Calculations on gaseous Te(NEtMe)2⁻ (doublet, anion of: bis(ethylmethylamido)tellurium) with ωB97X-D3(BJ) yield a Te-N distance (center to ligand) of 2.221 Å and a N-Te-N angle of 152 degrees.